DFT results

MoVSSeTe₂ [P3m1, #156]; PBE+D3(BJ); lattice parameter along the a axis 3.363 Å; lattice constant c 25.59 Å; calculated density 6.799 g/cc; ⟨dNN⟩ 2.527 Å; d_min(Mo–first shell) 2.425 Å; longest Mo–X distance (X = first-shell neighbor) 2.719 Å
Al₃Cu₂Co [Fmm2, #42]; DFT (PBEsol); lattice parameter along the a axis 4.683 Å; unit-cell parameter b 8.899 Å; lattice constant c 7.685 Å; calculated density 5.536 g/cc; ⟨dNN⟩ 2.426 Å; longest Co–X distance (X = first-shell neighbor) 3.175 Å
ordered K₀.₅Li₀.₅O₄Br [R3̄m, #166], at 5 GPa; DFT (PBEsol); lattice parameter along the a axis 5.312 Å; lattice constant c 18.50 Å; calculated density 3.679 g/cc; ⟨dNN⟩ 1.763 Å; ⟨dNN⟩ (Br site, 4-fold coordination) 1.634 Å
Ni₈As₆BiSb [Fmm2, #42], +1.5% uniaxial deformation along [001]; DFT (PBE); lattice parameter along the a axis 7.423 Å; unit-cell parameter b 10.19 Å; lattice constant c 13.28 Å; calculated density 8.263 g/cc; ⟨dNN⟩ 2.461 Å; d_min(Sb–first shell) 2.553 Å
Mn₂CdO₅ [Cmcm, #63]; PBE+U; lattice parameter along the a axis 3.813 Å; unit-cell parameter b 9.960 Å; lattice constant c 10.45 Å
ordered HfTa₀.₅Nb₀.₅C₂ [C2/m, #12], -3% biaxial strain parallel to (001); DFT (r2SCAN); lattice parameter along the a axis 10.37 Å; unit-cell parameter b 3.114 Å; lattice constant c 5.652 Å; calculated density 12.55 g/cc; ⟨dNN⟩ 2.207 Å; d_min(Ta–first shell) 2.191 Å
ordered Sc₀.₅Al₀.₅N [P3̄m1, #164]; DFT (PBE); lattice parameter along the a axis 3.046 Å; lattice constant c 14.93 Å; calculated density 4.149 g/cc; ⟨dNN⟩ 2.143 Å
VMnCa₂O₅ [Ima2, #46]; PBE+U; lattice parameter along the a axis 15.29 Å; unit-cell parameter b 5.654 Å; lattice constant c 5.462 Å